Calculated properties

compound; space group; case; theory; result
orthorhombic rhodium iron oxide (Rh3FeO6); Cmmm, #65; -; PBE+U; volume 11.3 Å³/atom
tetragonal Na2Al2SiSb; P4mm, #99; constrained to the Na2Al2SiGe lattice; revTPSS; calculated band gap 0.00 eV
trigonal ordered Hg0.125Cd0.875S0.75Te0.25; P3m1, #156; -; SevenNet-0 (machine-learned potential); volume 28.7 Å³/atom
orthorhombic sodium manganese titanium oxide (NaMnTiO4); Pnma, #62; -; PBE+U; volume 11.3 Å³/atom